First-principles data

HSE06 on r2SCAN+rVV10 geometries gives a free-standing (101) film of 5 cation layers cut from monoclinic (P21/c) Hf0.5Zr0.5O2 (Hf and Zr in alternate planes, bare) (remark: not checked against measurements; the k-mesh can miss a band edge) an ionisation energy (face with the higher vacuum level) of 8.03 eV, an ionisation energy (face with the lower vacuum level) of 7.29 eV, an electron affinity (face with the higher vacuum level) of 2.51 eV, an electron affinity (face with the lower vacuum level) of 1.76 eV and a calculated band gap (counting any surface states) of 5.52 eV.
HSE06 on r2SCAN+rVV10 geometries predicts that a t-HfO2 (001) slab in vacuum (P42/nmc, 6 cation layers) (Miller indices referred to a 3.6 × 3.6 × 5.2 Å cell, clean surface) (remark: this method missed its lab check; the k-mesh can miss a band edge) has an ionisation energy (from the bulk band edge, mean of both faces) of 9.04 eV.
r2SCAN+rVV10 predicts that an isolated slab with 8 metal-atom layers built from bulk P21/c ZrO2 in the (110) orientation (O → 2 F substitution, 3 per 39 Å² on each side) (remark: the same calculation in HSE06 missed its lab check; the k-mesh can miss a band edge) has an ionisation energy (from the bulk band edge, mean of both faces) of 9.72 eV.